First-principles data

1. Zn2SnGeN4 in I-4, 119Sn Mössbauer spectrum: DFT (r2SCAN) Sn Mössbauer isomer shift with respect to CaSnO3 or SnO2 0.98 mm/s, ΔE_Q(Sn) 0.29 mm/s, EFG V_zz (Sn) -3.51 ×10²¹ V/m², tin electric field gradient (EFG) asymmetry parameter 0.00
2. Sr2Pd4SnSi3 in P-4m2, 119Sn Mössbauer spectrum: DFT (r2SCAN) Sn Mössbauer isomer shift with respect to CaSnO3 or SnO2 1.83 mm/s, ΔE_Q(Sn) 1.53 mm/s, EFG V_zz (Sn) -18.4 ×10²¹ V/m², tin electric field gradient (EFG) asymmetry parameter 0.00
3. SnTaS2 in P-6m2, no. 187, 119Sn Mössbauer spectroscopy: DFT (r2SCAN) Sn Mössbauer isomer shift with respect to CaSnO3 or SnO2 3.10 mm/s, ΔE_Q(Sn) -1.34 mm/s, EFG V_zz (Sn) 16.2 ×10²¹ V/m², tin electric field gradient (EFG) asymmetry parameter 0.00
4. Al2SnCl8 in C2/c, no. 15, 119Sn Mössbauer spectroscopy: r2SCAN+rVV10 Sn Mössbauer isomer shift with respect to CaSnO3 or SnO2 4.36 mm/s, ΔE_Q(Sn) -0.18 mm/s, EFG V_zz (Sn) 2.16 ×10²¹ V/m², tin electric field gradient (EFG) asymmetry parameter 0.06
5. PtAuSn4 in P4/mmm, no. 123, 119Sn Mössbauer spectroscopy: DFT (r2SCAN) Sn Mössbauer isomer shift with respect to CaSnO3 or SnO2 2.39 mm/s, ΔE_Q(Sn) -0.45 mm/s, EFG V_zz (Sn) 4.91 ×10²¹ V/m², tin electric field gradient (EFG) asymmetry parameter 0.82
6. La5AuSn2 in Pbam, 119Sn Mössbauer spectrum: DFT (r2SCAN) Sn Mössbauer isomer shift with respect to CaSnO3 or SnO2 1.85 mm/s, ΔE_Q(Sn) 0.40 mm/s, EFG V_zz (Sn) -4.36 ×10²¹ V/m², tin electric field gradient (EFG) asymmetry parameter 0.85
7. Ba4MgSn3O12 in Im-3m, no. 229, 119Sn Mössbauer spectroscopy: DFT (r2SCAN) Sn Mössbauer isomer shift with respect to CaSnO3 or SnO2 0.08 mm/s, ΔE_Q(Sn) 0.73 mm/s, EFG V_zz (Sn) -8.75 ×10²¹ V/m², tin electric field gradient (EFG) asymmetry parameter 0.00
8. Sc2Pt4AlSn in Amm2, 119Sn Mössbauer spectrum: DFT (r2SCAN) Sn Mössbauer isomer shift with respect to CaSnO3 or SnO2 1.59 mm/s, ΔE_Q(Sn) -1.25 mm/s, EFG V_zz (Sn) 14.9 ×10²¹ V/m², tin electric field gradient (EFG) asymmetry parameter 0.21